a-InGaZnO4 obtained at a quenching rate of 270 K ps⁻¹, O atom (bonded to 1 In and 2 Ga; 3.69 Å from the defect) at an O vacancy holding one H (charge -1; as H on metal; the missing O was bonded to 1 In, 1 Ga and 2 Zn; nearest metals Ga at 1.9 Å, Zn at 2.4 Å, Zn at 2.5 Å, In at 2.9 Å and Ga at 3.4 Å) / r²SCAN (remark: such values missed their lab check; a learned potential made the glass; it may ionize in a larger cell; metals trap two of the electrons, and in HSE06 such forms are almost never as stable as charge +1) / C_Q(¹⁷O) 5.35 MHz / quadrupolar asymmetry parameter η_Q 0.48
amorphous In-Ga-Zn oxide (In:Ga:Zn = 1:2:1), O atom (bonded to 1 In and 2 Ga; 2.84 Å from the defect) at an O vacancy holding one H (charge -1; as H on metal; the missing O was bonded to 1 In, 2 Ga and 1 Zn; nearest metals Ga at 1.8 Å, In at 2.0 Å, In at 2.2 Å, Zn at 2.5 Å and In at 3.2 Å) / LAK on r2SCAN geometries (remark: such values missed their lab check; a learned potential made the glass; the structure isn't a minimum in HSE06; metals trap two of the electrons, and in HSE06 such forms are almost never as stable as charge +1) / C_Q(¹⁷O) 4.69 MHz
amorphous Ga2O3, O atom (bonded to 3 Ga; 3.90 Å from the defect) at interstitial H (charge -1; as H on metal; nearest metals Ga at 1.5 Å, Ga at 1.9 Å, Ga at 2.9 Å, Ga at 3.2 Å and Ga at 3.3 Å) / HSE06 on r2SCAN geometries (remark: such values missed their lab check; a learned potential made the glass; usually not the lowest form at this charge) / C_Q(¹⁷O) 4.68 MHz
amorphous ternary oxide containing gallium and zinc in a mole ratio of 1 to 5, O atom (bonded to 1 Ga and 3 Zn; 2.90 Å from the defect) at an O vacancy holding one H (charge +1; as H on metal; the missing O was bonded to 4 Zn; nearest metals Zn at 1.7 Å, Zn at 2.1 Å, Zn at 2.7 Å, Zn at 2.7 Å and Ga at 3.2 Å) / HSE06 on r2SCAN geometries (remark: such values missed their lab check; a learned potential made the glass) / C_Q(¹⁷O) 2.47 MHz
amorphous multicomponent oxide with In, Ga and Zn cations in a mole ratio of 5:1:6, O atom (bonded to 2 In and 2 Zn at 1.94 to 2.20 Å), defect-free, quenched sample 2 / HSE06 on r2SCAN geometries (remark: such values missed their lab check; a learned potential made the glass) / C_Q(¹⁷O) -1.38 MHz
amorphous multicomponent oxide with In, Ga and Zn cations in a mole ratio of 2:1:1, O atom (bonded to 3 In and 1 Ga; 3.41 Å from the defect) at an O vacancy (charge +2; the missing O was bonded to 3 In and 1 Zn; nearest metals In at 2.2 Å, In at 2.2 Å, In at 2.4 Å, Zn at 2.9 Å and In at 3.6 Å) / LAK on r2SCAN geometries (remark: such values missed their lab check; a learned potential made the glass; includes a lasting rearrangement of the glass) / C_Q(¹⁷O) -2.50 MHz
amorphous ternary oxide containing indium and zinc in a mole ratio of 1 to 3, O atom (bonded to 1 In and 3 Zn at 1.94 to 2.13 Å), defect-free, quenched sample 1 / r2SCAN with semicore states (remark: such values missed their lab check; a learned potential made the glass) / C_Q(¹⁷O) -1.35 MHz
amorphous multicomponent oxide with In, Ga and Zn cations in a mole ratio of 10:1:1, O atom (bonded to 4 In; 2.79 Å from the defect) at interstitial H (charge -1; as H on metal; nearest metals In at 1.8 Å, In at 2.1 Å, In at 2.9 Å, In at 2.9 Å and In at 3.2 Å) / r²SCAN (remark: such values missed their lab check; a learned potential made the glass; usually not the lowest form at this charge) / C_Q(¹⁷O) -2.03 MHz / quadrupolar asymmetry parameter η_Q 0.12